Task: estimate the TM result for Ca2AuNi2 [#71].
Answer: density of electronic states g(E) within roughly 0.2 eV on either side of the Fermi level 0.511 states/eV per atom

Q: What does DFT-LDA give for In2Se [P-3m1] (on the lattice of In2Te)?
A: The density of electronic states g(E) within roughly 0.2 eV on either side of the Fermi level is 0.295 states/eV per atom.

Q: What does DFT (r2SCAN) give for La2PSb [P4/mmm]?
A: The density of electronic states g(E) within roughly 0.2 eV on either side of the Fermi level is 0.053 states/eV per atom.

Q: What does AM05 give for AuZn4 [#71] (constrained to the AuAg4 lattice)?
A: The density of electronic states g(E) within roughly 0.2 eV on either side of the Fermi level is 0.306 states/eV per atom.